- Ge-I, complex of gallium at a substitutional site and nitrogen at a substitutional site (Ga(Ge)–N(Ge)), at the measured lattice, charge -1, spin 1/2, about C3v symmetry, nucleus: Ga with 1 N at 2.14 Å and 3 Ge at 2.48 Å, part of the defect, 3.4 Å from the atom with the most spin: HSE06 (remark: the cell is far too small for this state; sensitive to the k-mesh; rough, as it's sensitive to the k-mesh; the isotropic part lacks core polarization) principal ⁶⁹Ga hyperfine value (smallest in size) -5.34 MHz, principal ⁶⁹Ga hyperfine value (middle in size) -23.4 MHz, principal ⁶⁹Ga hyperfine value (largest in size) -23.4 MHz
- α-GaN, complex of substitutional magnesium on the gallium site and an interstitial fluorine atom (Mg(Ga)–F(i)), charge -1, spin 1/2, about Cs symmetry, nucleus: Ga with 4 N at 1.89 to 1.96 Å, 1.89 Å from the atom with the most spin: HSE06 (remark: the isotropic part lacks core polarization) principal ⁶⁹Ga hyperfine value (smallest in size) -94.8 MHz, principal ⁶⁹Ga hyperfine value (middle in size) -104 MHz, principal ⁶⁹Ga hyperfine value (largest in size) -105 MHz
- β-Ga2O3 (C2/m), Be on Ga's site next to Cl on O's site, charge +1, spin 1/2, on the Ga site with 4 O at a mean 1.84 Å and the O site with 3 Ga at a mean 1.91 Å, about C1 symmetry, nucleus: Ga with 6 O at 1.91 to 2.10 Å, 2.1 Å from the atom with the most spin: HSE06 (remark: the isotropic part lacks core polarization) principal ⁶⁹Ga hyperfine value (smallest in size) -32.4 MHz, principal ⁶⁹Ga hyperfine value (middle in size) -32.9 MHz, principal ⁶⁹Ga hyperfine value (largest in size) -33.9 MHz
- zinc-blende GaAs (F-43m), interstitial Ta, charge +1, spin 1, about C3v symmetry, nucleus: Ga with 4 As at 2.44 to 2.48 Å, 4.75 Å from the atom with the most spin, mean of 3 alike: HSE06 (remark: the isotropic part lacks core polarization) principal ⁶⁹Ga hyperfine value (smallest in size) 5.07 MHz, principal ⁶⁹Ga hyperfine value (middle in size) 5.32 MHz, principal ⁶⁹Ga hyperfine value (largest in size) 6.03 MHz
- C (Fd-3m), Ga on C's site, charge +1, spin 1, about C3v symmetry, nucleus: Ga with 4 C at 1.76 to 1.82 Å, part of the defect, 1.82 Å from the atom with the most spin: HSE06 (remark: probably depends on the cell's size; the isotropic part lacks core polarization) principal ⁶⁹Ga hyperfine value (smallest in size) -115 MHz, principal ⁶⁹Ga hyperfine value (middle in size) -115 MHz, principal ⁶⁹Ga hyperfine value (largest in size) -223 MHz
- 2H-AlN, complex of substitutional gallium on the aluminum site and a nitrogen vacancy defect (Ga(Al)–Vac(N)), charge 0, spin 1/2, about C1 symmetry, nucleus: Ga with 3 N at 1.97 to 2.00 Å, part of the defect and with the most spin: HSE06 (remark: the isotropic part lacks core polarization) principal ⁶⁹Ga hyperfine value (smallest in size) 1914 MHz, principal ⁶⁹Ga hyperfine value (middle in size) 1917 MHz, principal ⁶⁹Ga hyperfine value (largest in size) 2083 MHz
- rock-salt MgO, complex of substitutional gallium on the magnesium site and substitutional scandium on the magnesium site (Ga(Mg)–Sc(Mg)), charge +1, spin 1/2, about C2v symmetry, nucleus: Ga with 4 O at 2.02 to 2.17 Å, part of the defect and with the most spin: HSE06 (remark: this charge is never the stable one; the isotropic part lacks core polarization) principal ⁶⁹Ga hyperfine value (smallest in size) 7609 MHz, principal ⁶⁹Ga hyperfine value (middle in size) 7612 MHz, principal ⁶⁹Ga hyperfine value (largest in size) 7674 MHz